Crystal & Space group & Method & Debye temperature Θ_D from the average sound velocity [K] \\
\hline
ordered Mg0.5Zn0.5Y & P4/mmm & PBEsol & 283.1 \\
Sr4SiGeO8 & F222 & SevenNet-0 (machine-learned potential) & 352.3 \\
SnPbSi & Imm2 & LDA & 215.3 \\
IrPd & P-6m2 & PBEsol & 310.7 \\
Zn4SeS3Cl4 & P1 & PBEsol & 228.6 \\
Ba2Ag & R-3m & PBEsol & 95.84 \\
Nb4Ir4Ga2BiSb & I-4 & PBEsol & 306.0 \\
ordered Sc0.5In0.25Al0.25N & P2/m & r2SCAN & 737.3 \\
CaTa2O6 & C2/m & PBEsol & 392.5 \\
HgBiAs & R3m & PBEsol & 122.5 \\
VHf2MoC4 & Pmmm & PBEsol & 638.1 \\
ordered Hg0.5Zn0.5Se & Pna21 & MACE-MPA-0 (machine-learned potential) & 183.2 \\
W8Al3C & P422 & MACE-MPA-0 (machine-learned potential) & 344.5 \\
MgP2O6 & P-31m & PBEsol & 877.0 \\
LiYTe2 & R-3m & PBEsol & 225.2 \\
CsLaPbF6 & P3 & PBEsol & 229.1 \\